DFT results

hydrogenated amorphous SiCN with 21 atomic percent hydrogen (simulated as Si46N32C26H28), one HF molecule, one simulation cell's bottleneck, Si10C4N6 ring, centered 2.23 Å from the closest atom of the pristine glass, closest contact H···H = 2.03 Å by transition-state theory on r2SCAN+rVV10 (remark: not checked against measurements; the glass is a bond-switching model; may hold only below about 10^-1 Pa; for the intact gas, which may also react with the glass; uncertain by an order of magnitude or more; a real film may be far more permeable) → log10 of that cell's dilute-gas permeability in mol/(m s Pa) at 25 °C -9.2
wurtzite AlN with La on 16.7% of the cation sites, (0001) film at -1% biaxial strain, one quasi-random Al40La8N48 cell by DFT-PBEsol (remark: the same calculation in r2SCAN+rVV10 missed its lab check) → thickness-extensional coupling factor squared, k_t² 3.6 %
dissociation of adsorbed W(CH3)3 into adsorbed W(CH3)2 and CH3 on the Si-terminated (112) surface of tetragonal WSi2 by harmonic transition-state theory on rev-vdW-DF2 (remark: this method missed its lab check on barriers; the saddle has no imaginary mode on a rigid slab; further bonds break past the saddle) → log₁₀ of the forward rate constant kf (s⁻¹) at 200 °C 10.2, log₁₀ of the forward rate constant kf (s⁻¹) at 300 °C 10.7, log₁₀ of the forward rate constant kf (s⁻¹) at 400 °C 11.0, log10 kb (s⁻¹ per site, unit coverages) at 300 °C -5.8
H atom transfer from adsorbed CH3NC(CH2)N to the Si-terminated NiSi2(111) surface, leaving CH2NC(CH2)N* by r2SCAN+rVV10//rev-vdW-DF2 (remark: the same calculation in rev-vdW-DF2 missed its lab check) → transition-state energy relative to the adsorbed reactant 1.30 eV
amorphous mixed oxide of indium, gallium and zinc in the atomic proportions 1:3:2, Zn atom (bonded to 4 O; 2.49 Å from the defect) at an O vacancy holding two H (charge +2; as one H on metal and a hydroxyl; the missing O was bonded to 2 Ga and 1 Zn; nearest metals Ga at 1.9 Å, Ga at 2.0 Å, Zn at 2.9 Å, Ga at 3.3 Å and Ga at 3.3 Å) by DFT-r2SCAN (remark: such values missed their lab check; a learned potential made the glass; the sign means little, as η is near 1) → nuclear quadrupole coupling constant C_Q of ⁶⁷Zn -11.6 MHz, asymmetry parameter of the nuclear quadrupole interaction 0.97
hydrogenated amorphous silicon carbonitride (SiCN:H) with 39% H (modelled as Si36N22C28H54), reaction Si-C + H2 → Si-H + H-C of one molecule with one Si-C bond, at one 1.92 Å bond picked for a low transition state, with the attacked Si bonded to 2 N and 2 C, and the leaving C to 1 H and 3 Si at angles of 93°, 102° and 146° to the bond by r2SCAN+rVV10 (remark: the glass is a bond-switching model; other bonds change too) → ZPE(TS) − ZPE(free gas) − ZPE(empty glass) 0.10 eV
freestanding (011)-oriented Hf0.5Zr0.5O2 thin film 8 cation layers thick, cut from the ferroelectric orthorhombic Pca2_1 phase, polar axis: c, cation order: alternating Hf/Zr planes, cell: 1×2 (75 Å²), positive face: 3 F⁻ added per cell, negative face: 3 O replaced with F per cell by r2SCAN+rVV10 (remark: not checked against measurements; includes the effect of the field from its faces' net charge; rough, as the bare film leaves this phase) → per-pair energy of placing charges on the bare film's surfaces by reaction with HF and elimination of H2O (negative means energetically favourable) -2.352 eV
a-In2O3, In atom (bonded to 6 O; 3.53 Å from the defect) at interstitial H (charge +1; as a hydroxyl; nearest metals In at 2.6 Å, In at 2.6 Å, In at 2.8 Å, In at 2.8 Å and In at 3.5 Å) by HSE06 on r2SCAN geometries (remark: such values missed their lab check, which had only other elements; a learned potential made the glass) → C_Q(¹¹⁵In) 154 MHz
gaseous Sn(iPr)(NMe2)3, name: tris(dimethylamido)(isopropyl)tin by r2SCAN-D4//ωB97X-D3(BJ) (remark: not checked against measurements) → vertical ionization potential 6.78 eV, IE_ad 6.58 eV, EA_ad 0.33 eV, negative-ion vertical detachment energy 1.17 eV
amorphous mixed oxide of indium, gallium and zinc in the atomic proportions 3:1:2, O atom (bonded to 3 In; to 4 In without the defect; 2.84 Å from the defect) at an O vacancy (charge +2; the missing O was bonded to 3 In and 1 Zn; nearest metals In at 2.4 Å, In at 2.5 Å, In at 2.6 Å, Zn at 2.8 Å and In at 3.5 Å) by DFT-r2SCAN (remark: not checked against measurements; a learned potential made the glass; without the cell's charged background, about 0.2 eV higher per unit of positive charge; with the core hole its sign may differ) → O 1s XPS binding energy shift (initial-state approximation) referenced to the mean of all O sites in the defect-free film 0.36 eV, initial-state oxygen 1s core-electron binding energy minus that of the same atom without the defect 0.24 eV
N1 W1 (Pm-3m), Ti hopping between interstitial positions by HSE06 on r2SCAN geometries (remark: not checked against measurements; a lower path may be missing; a hybrid on so coarse a k-mesh is unreliable in a metal) → migration barrier in all three dimensions 6.81 eV
(0001) surface of β-Si3N4 bearing 6.0 NH2 and 6.0 NH per square nanometer, band of the bend of NH bonded to two Si (the lower in wavenumber of 2 such; 2 modes per cell) at the reacting site before the step N-H* + MoCl5 → N-MoCl4* + HCl, A_cell = 1.5 nm² by rev-vdW-DF2 (remark: not checked against measurements) → per-cell infrared absorption intensity for light polarized normal to the surface 1.8 km/mol
gas-phase electron–RuF5 collision process yielding the RuF4⁺ fragment ion, a neutral F atom and 2 free electrons by r2SCAN-D4//ωB97X-D3(BJ) (remark: not checked against measurements; a ground state's spin is unsure) → 0 K thermochemical limit for the reaction 14.44 eV
W/W2B/W via interface, bcc (110) on both sides, with ≈10 Å of melt-quenched W2B, lowest total energy among 3 small samples, stack order bottom → top, close-packed rows aligned parallel by DFT-r2SCAN (remark: a learned potential made the glass; the film has reacted with the leads) → mean Bader net charge q of the B atoms in the interfacial layer -1.00 e, mean Bader net charge q of the W atoms in the interfacial layer 0.41 e
InP (F-43m) at a substitutional Si doping level of 6.1×10²⁰ cm⁻³ (P-site dopant fraction x = 3.12%), non-SOC calculation, ordered array of charge-neutral dopants, undoped r2SCAN+rVV10 cell parameters by DFT-r2SCAN (remark: not checked against measurements) → energy of the VBM above the Fermi level for the undoped host at the same hole concentration, assuming rigid bands 0.175 eV, rigid-band DOS at EF of the host at the same p-type carrier concentration 5.3e+21 per eV per cm³
α-AlF3(01-12) with one added AlF3 unit, ligand transfer F* + NbCl5 → Cl* + NbFCl4, which hands Cl to the added Al atom (originally bonded to 5 F), 1.92 nm² cell by RPBE//r2SCAN+rVV10 (remark: not checked against measurements) → ΔE_ads before reaction (negative if bound) -0.23 eV, overall reaction energy, separated reactants to separated products 0.04 eV, energy of the adsorbed products relative to the separated reactants, before desorption -0.20 eV, ΔE_des of the gaseous product 0.24 eV
pristine Ru(0001) against hydroxylated m-ZrO2(-111) carrying 4.5 μ-OH per nm², initial uptake of bis(ethylcyclopentadienyl)ruthenium after the inhibitor bis(dimethylamino)dimethylsilane (100 Pa; a layer with a one-molecule gap in each cell wherever it stays), 10 Pa precursor partial pressure by transition-state theory on r2SCAN+rVV10 (no better than guessing on published processes) (remark: this method missed its lab check on sticking probabilities; first steps on ideal surfaces, not a film's selectivity; this approach missed its lab check on selectivity; uptake on Ru(0001) may be too high; uptake on ZrO2 may be too low) → log10[uptake rate on Ru(0001) / uptake rate on ZrO2] at 150 °C 24.6, log10[uptake rate on Ru(0001) / uptake rate on ZrO2] at 250 °C 21.0
Al1 Ni1 (Pm-3m), off-center O_Al by r2SCAN + defect scattering theory (remark: not checked against measurements) → residual resistivity per atomic percent in the dilute limit 11.4 μΩ cm per at.%
the gas-phase reaction Sb(OtBu)3 + H2O → Sb(OH)(OtBu)2 + tBuOH by ωB97M-V//PBE0-D3(BJ) (remark: not checked against measurements; the barrier from the reactants' complex may be much higher) → single-step enthalpy of the transition state relative to separated reactants at 298 K 42.6 kJ/mol, ΔG‡ (298 K, 1 bar), one step, relative to separated reactants 93 kJ/mol, ΔG‡ (500 K, 1 bar), one step, relative to separated reactants 128 kJ/mol, ΔG‡ (700 K, 1 bar), one step, relative to separated reactants 161 kJ/mol
initially bare (10-10)-oriented GaN after a surface uptake of 1.0 × 10¹⁴ HF/cm², A = 0.99 nm² per surface cell by r2SCAN+rVV10 (remark: from a provisional projection) → H-N ICOHP (avg.), added H attached to 1 N -8.65 eV, mean H-N bond order (ICOBI) for added H bonded to 1 N 0.86
α-cristobalite SiO2(101) with 4.9 single silanols per nm², etch step (*CH2)2(*O)SiF + HCl(g) → (*CH2)2SiClF + *OH (HCl breaking the Si-O back bond; CH2 in place of two of the site's O neighbours), 1.63 nm² cell by r2SCAN+rVV10 → HOMO level of the slab before the etch step (E_vac = 0) -7.67 eV, LUMO level of the slab before the etch step (E_vac = 0) -1.38 eV, out-of-plane dipole change per cell with the reaction products still adsorbed (relative to the surface before reaction, positive outwards) -0.17 e Å
Pt1 Si1(201) slab (Pnma), outer planes as cut: Si/Pt/Pt/Si at depths of 0.0/0.1/1.1/1.2 Å, axes: 5.7 × 3.6 × 6.0 Å by rev-vdW-DF2 (remark: not checked against measurements) → surface energy σ 1.65 J/m²
monoclinic HfO2 (P21/c) alloyed with In and Ta at 3.12% and 3.12% of the metal sites, respectively, 0 GPa, Hf30InTaO64 quasirandom supercell, single configuration by r2SCAN+rVV10 → mean static relative permittivity at constant strain 17.5, smallest principal component of the clamped static dielectric tensor 14.3, intermediate principal static κ at fixed strain 18.3, largest principal static dielectric constant at fixed strain 20.0
amorphous mixed oxide of indium, gallium and zinc in the atomic proportions 2:1:2, O atom (bonded to 3 In and 1 Zn at 2.02 to 2.24 Å), quenched sample no. 2, free of defects by r2SCAN with semicore states (remark: such values missed their lab check; a learned potential made the glass) → C_Q(¹⁷O) -2.28 MHz
isolated neutral Ca–Os diatomic system, lowest-energy state found, with respect to the isolated atoms by scalar-relativistic LDA (remark: not checked against measurements) → two-body interaction energy at 0.3 Å separation 8633.2 eV, two-body interaction energy at 0.35 Å separation 5773.6 eV, two-body interaction energy at 0.4 Å separation 3966.1 eV, two-body interaction energy at 0.45 Å separation 2781.5 eV, two-body interaction energy at 0.5 Å separation 1999.0 eV, two-body interaction energy at 0.6 Å separation 1102.3 eV
3C-SiC, substitutional H impurity at the C site (HC) by r2SCAN with HSE06 band edges (remark: an unsure finite-size correction) → zero-phonon line for electron capture in charge state +3 1.28 eV, E_rel (e⁻ capture at q = +3) 0.59 eV, mean phonon energy ħω for electron capture at q = +3 49 meV, Huang–Rhys factor S (lower bound, electron capture, q = +3) 11.9, classical barrier height Eb for radiationless electron capture at defect charge +3 0.20 eV, emission FWHM at 300 K for electron capture in charge state +3 0.47 eV
proton-transfer transition state of the gas-phase ligand exchange Rh(CH2CHCH2)3 + (CH3)3CNH2 → Rh((CH3)3CNH)(CH2CHCH2)2 + CH3CHCH2, on the singlet potential energy surface by ωB97X-D3(BJ) → interatomic distance R(H-C) of the incipient bond 1.29 Å, Mayer bond order of the incipient H···C bond 0.67
gaseous FeCl3 by PBE0-D3(BJ) → d(Fe-Cl), centre to ligand 2.123 Å, IAO partial charge of the central Fe atom 1.53 e, q_Bader(Fe), central atom 1.57 e
the gas-phase ion-pair formation e⁻ + GaH2Me → GaHMe⁺ + H⁻ + e⁻ by ωB97M-V//ωB97X-D3(BJ) (remark: not checked against measurements) → 0 K thermochemical limit for the reaction 9.03 eV
bare NiSi(010), in the setting Pnma, whose b is the shortest axis, C atom (bonded to 2 F, and to 2 Si of the surface) of intact adsorbed CF2, coverage 0.89 per nm² by RPBE ΔSCF on r2SCAN+rVV10 geometries (remark: its lab check passed, but had no case like this; the thin slab distorts; the surface is metastable, as it has a lower form; at best metastable, as a reacted form is lower; a bond of the surface opens) → EB(C 1s) (EF = 0, calibrated to one experimental line) 286.88 eV
RuCl2(CO)3* + Zn* → RuCl(CO)3* + ZnCl* step on the (0001) surface of Ru by RPBE//rev-vdW-DF2 (remark: only an estimate, as no saddle converged) → activation energy Ea (reference: reactants adsorbed separately) 0.43 eV
a-In-Zn-O (cation ratio In:Zn = 1:5), Zn atom (bonded to 4 O; 2.84 Å from the defect) at interstitial H (charge -1; as H on metal; nearest metals Zn at 1.6 Å, Zn at 1.7 Å, Zn at 2.7 Å, Zn at 2.8 Å and In at 2.8 Å) by HSE06 on r2SCAN geometries (remark: such values missed their lab check; a learned potential made the glass; usually not the lowest form at this charge) → nuclear quadrupole coupling constant C_Q of ⁶⁷Zn -11.5 MHz